Computed values

RuSi (Pm-3m), dissolved Os, rich limits set by the pure elements or spontaneous vacancies, ignoring other compounds by PBEsol on r2SCAN geometries (remark: the same calculation in r2SCAN missed its lab check; this route is in doubt) => Ru-rich equilibrium activation enthalpy of diffusion via V_Ru, with its most stable site as the zero of energy 6.06 eV, Q (V_Ru mechanism, equilibrium, Si-rich, from the most stable site) 5.14 eV
tetragonal Ru2Al3 (I4/mmm), manganese impurity atoms dissolved, chemical potentials bounded by the elemental phases or spontaneous vacancy formation, competing compounds not considered by RPBE on r2SCAN geometries (remark: the same calculation in r2SCAN missed its lab check; this route is in doubt) => Ru-rich equilibrium activation enthalpy of diffusion via V_Ru, with its most stable site as the zero of energy 6.31 eV, Q (V_Al mechanism, equilibrium, Ru-rich, from the most stable site) 2.55 eV, Q (V_Ru mechanism, equilibrium, Al-rich, from the most stable site) 3.61 eV, Al-rich equilibrium activation enthalpy of diffusion via V_Al, with its most stable site as the zero of energy 5.47 eV